Computed values

Q: What does vdW-DF2 give for SiH3(NiPr2) adsorbed on bare TiN(100) (coverage 0.86 per nm², intact)?
A: The min. d(Si–N), adsorbate Si to surface N is 1.79 angstrom.